Computed values

Within PBEsol, Ba2PbGeF12 (C2/m) is found to have a computed band gap of 3.27 eV.
rutile titanium dioxide ((001) plane strained biaxially by -1.2%) was studied in PBEsol, where its strain normal to the (001) plane equals 0.822 %.
Within PBE, Co2Lu6Sn (Immm) is found to have an energy of formation of -0.38 eV per atom.
A sheet of ReS2Se2W (using the NbWS2Se2 cell parameters) was studied in r²SCAN (remark: doubtful), where its work function equals 4.62 eV.
Al3Ga3In2N8 (Pm) (ordered Pm structure with 53% unlike-atom pairs) was studied in PET-OMat-S (machine-learned potential), where its volume equals 12.3 Å³ per atom.
Within r²SCAN, InLiO (C2/m) is found to have a density of states within about 0.4 eV of the Fermi level of 0.115 states/eV per atom.
Within r²SCAN, Ni3CuAl4 (R-3m) (-2% biaxial strain in the (0001) plane) is found to have a computed band gap of 0.00 eV.
Ru3Si2Y (P6/mmm) was studied in PBE (remark: doubtful: the k-mesh, or the interpolation on it, may be too coarse), where its density of states within about 0.2 eV of the Fermi level equals 0.926 states/eV per atom.